When a hydrogen interstitial in CuHgSeBr (space group Pmma) is calculated with r2SCAN+rVV10 with HSE06 band edges, the zero-phonon line for hole capture in charge state -1 is 1.26 eV, the E_rel (h⁺ capture at q = -1) is 0.22 eV, the average phonon energy ⟨ħω⟩ for hole trapping at a defect of charge -1 is 21 meV, the S (Huang–Rhys, lower bound) for h⁺ capture at q = -1 is 10.4, the classical hole capture barrier (q = -1) is 1.21 eV and the emission peak energy for radiative hole capture in charge state -1 is 1.04 eV. We ran r2SCAN+rVV10 with HSE06 band edges on tin replacing bismuth in BiF₅ (space group I4/m) and found that its zero-phonon line energy E_ZPL for capture of an electron by the defect with charge 0 is 1.30 eV, its E_rel (e⁻ capture at q = 0) is 0.87 eV, its ⟨ħω⟩ (e⁻ capture, initial q = 0) is 38 meV, its lower limit on the Huang–Rhys factor for electron capture by a center of charge 0 is 23.0 and its classical CC-diagram barrier to nonradiative electron trapping by a defect of charge 0 is 0.06 eV.